DFT results

With DD-PBE0 on HSE06 geometries, we obtain for Ge on La's site in hexagonal La2O3 (P-3m1) (charge 0, spin 1/2, about C3v symmetry) (remark: this charge is never the stable one) a N↑ − N↓ summed over all Ge atoms of 0.43 electrons, a N↑ − N↓ summed over all La atoms of 0.06 electrons and a N↑ − N↓ summed over all O atoms of 0.51 electrons.
With hybrid DFT (HSE06), we obtain for Hf on Ge's site next to a vacancy of O in alpha-quartz GeO2 (P3121) (charge +1, spin 1/2, about C1 symmetry) (remark: this charge is never the stable one) a N↑ − N↓ summed over all Ge atoms of 0.64 electrons, a N↑ − N↓ summed over all Hf atoms of 0.00 electrons and a N↑ − N↓ summed over all O atoms of 0.36 electrons.